At the r²SCAN+rVV10 level, Si3H8 adsorbed on bare Ge(100), with buckled dimers (p(2×2)) (1.28 nm² cell) shows a minimum H(molecule)–Ge(surface) distance of 1.95 angstrom and a maximum Si-H bond strain in the molecule on adsorption of 5 %.